Calculated properties

Within HSE06 on r2SCAN geometries, an O atom (bonded to 2 In and 2 Ga at 2.03 to 2.25 Å) in amorphous In-Ga-Zn oxide (In:Ga:Zn = 2:1:3) (defect-free, quenched sample 4) (remark: such values missed their lab check; a learned potential made the glass) is found to have a ¹⁷O quadrupolar coupling constant C_Q of 3.45 MHz.
Within DFT-r2SCAN, the H–Si complex (H_{i}–Si_{La}) in A-type lanthanum(III) oxide (charge +2, C1 but nearly Cs symmetry, local vibrational mode: the 6th highest of 7) (remark: may depend on the cell's size and k-points) is found to have a kinetic energy distribution (KED) fraction for the most strongly contributing of 3 O atoms located 1.65 Å from the defect Si of 0.30, a fractional contribution to the mode's kinetic energy from the 2nd largest contributor of 3 oxygen atoms 1.65 Å from the defect's silicon of 0.25, a proportion of the vibrational mode's kinetic energy carried by an O neighbour 1.65 Å away from the Si of the defect (3rd greatest share of 3 such neighbours) of 0.22 and a fraction of the mode's kinetic energy localized on the defect's Si atom of 0.20.
Substitutional Ru on the Nb site at the 1/2⟨111⟩ 71° mixed dislocation in Nb (columbium) in Im-3m (Burgers vector 1/2⟨111⟩, line along ⟨111⟩, glide plane (110), one defect per 8.5 Å of line) was studied in r2SCAN on PBEsol geometries (remark: this method missed its lab check in other metals), where its E_b to the dislocation, positive if attractive equals 0.16 eV.
An O atom (bonded to 2 In and 2 Zn; 3.84 Å from the defect) at interstitial H (charge -1; as a hydroxyl; nearest metals Zn at 2.3 Å, Zn at 2.5 Å, In at 2.6 Å, In at 2.6 Å and In at 2.8 Å) in a-InZnO (In:Zn = 1:2) was studied in DFT-r2SCAN (remark: such values missed their lab check; a learned potential made the glass; it may ionize in a larger cell; metals trap two of the electrons, and in HSE06 such forms are almost never as stable as charge +1; includes a lasting rearrangement of the glass), where its ¹⁷O quadrupolar coupling constant C_Q equals 2.96 MHz and its EFG tensor asymmetry equals 0.73.
A Ga atom (bonded to 4 O; 3.89 Å from the defect) at interstitial H (charge -1; as a hydroxyl; nearest metals Ga at 2.4 Å, Ga at 2.4 Å, Ga at 2.5 Å, In at 2.6 Å and Ga at 3.1 Å) in a-InGaO (In:Ga = 1:2) was studied in DFT-r2SCAN (remark: such values missed their lab check; a learned potential made the glass; metals trap two of the electrons, and in HSE06 such forms are almost never as stable as charge +1; includes a lasting rearrangement of the glass), where its nuclear quadrupole coupling constant C_Q of ⁷¹Ga equals -11.0 MHz and its EFG tensor asymmetry equals 0.74.
Within r2SCAN on HSE06 geometries, a Ni dopant on a Zr site (NiZr) in monoclinic zirconium oxide in P2_1/c (charge -2, spin 1, about C1 symmetry, nucleus: Ni with 5 O at 1.98 to 2.27 Å, part of the defect and with the most spin) (remark: transition-metal guests' couplings missed their lab check; the orbital term is left out, and may be large) is found to have a ⁶¹Ni anisotropic hyperfine interaction constant b (A_∥ = a + 2b) of 3.39 MHz.
Within DD-PBE0 + transition-state theory with r2SCAN prefactors, H at an interstitial site in amorphous In-Si oxide (In:Si = 14:1 at. ratio) (152-atom sample no. 3) (remark: a learned potential made the glass; the activation energy is too high, to judge by measurements on In-Ga-Zn oxides) is found to have an activation energy for defect diffusion (charge +1, 100–400 °C) of 1.28 eV and a log D_0 (base 10, D_0 in cm²/s) from the Arrhenius relation D = D_0 exp(-E_a/kT), q = +1, 100 to 400 °C of -1.2.
Within r2SCAN on HSE06 geometries, the N–Mg complex (NC–MgSi) in 4H-carborundum in P6_3mc (4H polytype, charge 0, spin 1/2, on the hexagonal site of C and the quasi-cubic site of Si, about C1 symmetry, nucleus: C with 3 Si at 1.82 to 1.83 Å and 1 Mg at 2.08 Å, 3.4 Å from the atom with the most spin) is found to have a spin-up minus spin-down electron count in the atom's Voronoi cell of 0.049 electrons.
Within ωB97M-V//ωB97X-D3(BJ), the gas-phase abstraction Rh(C2H4)2(acac) + Cl → Rh(CH3C(O)CHC(CH2)O)(C2H4)2 + HCl (acac: acetylacetonate) (remark: this method missed its lab check on activation energies; a lower saddle may exist) is found to have a ΔH‡ (298 K, doublet path, vs. separated reactants) of -11.3 kJ mol⁻¹.
Within r2SCAN+rVV10, the band of the symmetric Ru-Al stretch of Al bonded to three Ru (one mode per cell) at the reacting site after the step AlMe2* → AlMe* + Me* (earlier: AlMe3 monomer dissociates at its bond to Me) on clean (0001) surface of ruthenium (1.0 nm² cell) (remark: such values missed their lab check in r2SCAN+rVV10; one Me had left the Al atom beforehand, which the equation doesn't show; the product may have lower forms) is found to have a harm. freq. of 338 cm-1 and a harmonic frequency with H replaced by D of 339 cm-1.
an O vacancy near the interface of amorphous Al2O3 on ZnO(11-20) (2.3 Å into the ZnO from interface 1, total charge 0, reaction: the O vacancy + H2 → 2 H on its cations) was studied in HISS (remark: one path at one site in one model; not checked against measurements), where its E_IS − E(site⁰) − E(H2, gas) equals 1.83 eV and its energy of the final state with respect to the neutral site plus free H2 equals 0.44 eV.
Within DFT-r2SCAN, interstitial Ir in alpha-Al2O3 in R-3c (in its lowest form at each charge) (remark: the same atoms are lower as another defect; not checked against measurements) is found to have a lowest principal value of the defect elastic dipole, q = +3, Fermi energy at the valence-band maximum (expansion positive) of 16.8 eV, an intermediate principal value of the force dipole tensor (elastic dipole, positive for dilation of the crystal) in the +3 charge state, E_F at the valence band top of 16.8 eV and a largest elastic dipole eigenvalue at charge +3, Fermi energy at the valence-band maximum (positive if the lattice expands) of 61.2 eV.